{"formula": "tetragonal Hf₂Sb", "sg": "I4/mmm", "xc": "DFT (r2SCAN)", "Sb NQCC (absolute value) [MHz]": 145, "highest Sb NQR frequency [MHz]": 43.5}
{"formula": "monoclinic KAuI₂Br₂", "sg": "P2₁/c", "xc": "r²SCAN+rVV10", "I NQCC (absolute value) [MHz]": 1359, "highest I NQR frequency [MHz]": 407, "EFG Vzz (Br) [×10²¹ V/m²]": 56.8, "electric field gradient asymmetry η at the bromine nucleus": 0.08, "Br NQCC (absolute value) [MHz]": 424, "highest Br NQR frequency [MHz]": 212}
{"formula": "SrAgAlGe2", "sg": "I-4m2", "xc": "DFT (r2SCAN)", "Ge NQCC (absolute value) [MHz]": 41.2, "highest Ge NQR frequency [MHz]": 6.67}
{"formula": "Ca4In2Ga", "sg": "R-3m", "xc": "DFT (r2SCAN)", "Ga NQCC (absolute value) [MHz]": 2.52, "highest Ga NQR frequency [MHz]": 1.26}
{"formula": "tetragonal TiTa₂Al₂", "sg": "P4/mbm", "xc": "DFT (r2SCAN)", "Ta NQCC (absolute value) [MHz]": 623, "highest Ta NQR frequency [MHz]": 132, "EFG Vzz (Al) [×10²¹ V/m²]": 0.54, "electric field gradient asymmetry η at the aluminum nucleus": 0.15, "Al NQCC (absolute value) [MHz]": 1.93, "highest Al NQR frequency [MHz]": 0.576}
{"formula": "PdCuAg4", "sg": "C2/m", "xc": "DFT (r2SCAN)", "Cu NQCC (absolute value) [MHz]": 8.06, "highest Cu NQR frequency [MHz]": 4.03}
{"formula": "tetragonal CaLaPd₅Sn₂", "sg": "P4/mmm", "xc": "DFT (r2SCAN)", "La NQCC (absolute value) [MHz]": 14.7, "highest La NQR frequency [MHz]": 3.15, "EFG Vzz (Sn) [×10²¹ V/m²]": 8.36, "electric field gradient asymmetry η at the tin nucleus": 0.00}
{"formula": "Au2CuAl", "sg": "Cm", "xc": "DFT (r2SCAN)", "Al NQCC (absolute value) [MHz]": 1.74, "highest Al NQR frequency [MHz]": 0.483}
{"formula": "trigonal LaMgIrO₆", "sg": "P312", "xc": "DFT (r2SCAN)", "Mg NQCC (absolute value) [MHz]": 1.35, "highest Mg NQR frequency [MHz]": 0.405, "EFG Vzz (O) [×10²¹ V/m²]": 6.14, "electric field gradient asymmetry η at the oxygen nucleus": 0.69, "O NQCC (absolute value) [MHz]": 3.80, "highest O NQR frequency [MHz]": 1.06}
{"formula": "orthorhombic LaMg₁₀Zn₂", "sg": "Fmmm", "xc": "DFT (r2SCAN)", "Zn NQCC (absolute value) [MHz]": 5.07, "highest Zn NQR frequency [MHz]": 1.52}
{"formula": "rhombohedral Sr₄CoO₆", "sg": "R3̄c", "xc": "r²SCAN+U", "O NQCC (absolute value) [MHz]": 6.75, "highest O NQR frequency [MHz]": 1.99}
{"formula": "monoclinic Cs₂Mn(AsO₄)(CO₃)", "sg": "P2₁/m", "xc": "r²SCAN+U", "As NQCC (absolute value) [MHz]": 77.7, "highest As NQR frequency [MHz]": 40.1}
{"formula": "tetragonal VNiGa", "sg": "I4mm", "xc": "DFT (r2SCAN)", "Ni NQCC (absolute value) [MHz]": 2.61, "highest Ni NQR frequency [MHz]": 1.31, "EFG Vzz (Ga) [×10²¹ V/m²]": -3.87, "electric field gradient asymmetry η at the gallium nucleus": 0.11, "Ga NQCC (absolute value) [MHz]": 16.0, "highest Ga NQR frequency [MHz]": 8.01}
{"formula": "rhombohedral KLuSe₂", "sg": "R3̄m", "xc": "r²SCAN+rVV10", "Lu NQCC (absolute value) [MHz]": 162, "highest Lu NQR frequency [MHz]": 34.7, "EFG Vzz (Se) [×10²¹ V/m²]": -0.49, "electric field gradient asymmetry η at the selenium nucleus": 0.00}
{"formula": "monoclinic SrNiIO₆", "sg": "C2", "xc": "DFT (r2SCAN)", "Ni NQCC (absolute value) [MHz]": 33.7, "highest Ni NQR frequency [MHz]": 16.9, "EFG Vzz (I) [×10²¹ V/m²]": 3.74, "electric field gradient asymmetry η at the iodine nucleus": 0.10, "I NQCC (absolute value) [MHz]": 62.2, "highest I NQR frequency [MHz]": 18.6}
{"formula": "monoclinic Ti₂Au₆In", "sg": "C2/m", "xc": "DFT (r2SCAN)", "In NQCC (absolute value) [MHz]": 36.8, "highest In NQR frequency [MHz]": 6.13}